Q: What does transition-state theory on HSE06-D3(BJ)//r²SCAN+rVV10 give for H2 adsorbed on model SiOCH surface (methylated a-SiO2, 2.8 Si-CH3 and 1.4 OH per nm²) bearing O-MoOCl3* formed from O-H* and MoOCl4 with release of HCl (1.45 nm² cell) (remark: not checked against measurements; one patch of a glass that a learned potential made; the reference surface relaxed to a lower form; the slab may have a lower form)?
A: The Arrhenius parameter E_a of molecular desorption at 250 °C is 0.01 eV, the log10 of the molecular desorption rate constant in s⁻¹ at 150 °C is 12.3, the log10 of the molecular desorption rate constant in s⁻¹ at 250 °C is 12.3, the log10 of the molecular desorption rate constant in s⁻¹ at 350 °C is 12.3 and the log10 of the molecular desorption rate constant in s⁻¹ at 450 °C is 12.3.

Task: estimate the transition-state theory on rev-vdW-DF2//r²SCAN+rVV10 result for hydridodimethylaluminium adsorbed on a-Si3N4 slab terminated by NH2 (4.3 nm⁻²) and NH (4.3 nm⁻²) (1.16 nm² cell) (remark: not checked against measurements; one patch of a glass that a learned potential made; the slab has a lower form).
Answer: Arrhenius parameter E_a of molecular desorption at 250 °C 1.58 eV, log10 of the molecular desorption rate constant in s⁻¹ at 150 °C 0.0, log10 of the molecular desorption rate constant in s⁻¹ at 250 °C 3.6, log10 of the molecular desorption rate constant in s⁻¹ at 350 °C 6.0 and log10 of the molecular desorption rate constant in s⁻¹ at 450 °C 7.8